{"compound": "GaN", "system": "indium on the gallium site paired with lithium on the gallium site, charge 0, spin 1, about C1 symmetry, nucleus: N with 3 Ga at 1.94 to 1.96 Å and 1 Li at 2.26 Å, with the most spin", "method": "DD-PBE0 on HSE06 geometries", "isotropic ¹⁴N hyperfine coupling a [MHz]": 11.4, "axial ¹⁴N hyperfine coupling b (A∥ = a + 2b) [MHz]": 16.5, "quadrupole coupling eQVzz/h of ¹⁴N [MHz]": 3.85, "net spin on the atom (in its Voronoi cell) [electrons]": 0.705}
{"compound": "AlN", "system": "gallium on the aluminum site paired with yttrium on the aluminum site, charge +1, spin 1/2, about C1 symmetry, nucleus: N with 4 Al at 1.85 to 1.91 Å, 2.79 Å from the atom with the most spin", "method": "DD-PBE0 on HSE06 geometries", "isotropic ¹⁴N hyperfine coupling a [MHz]": 2.80, "axial ¹⁴N hyperfine coupling b (A∥ = a + 2b) [MHz]": 3.78, "quadrupole coupling eQVzz/h of ¹⁴N [MHz]": 0.23, "net spin on the atom (in its Voronoi cell) [electrons]": 0.066}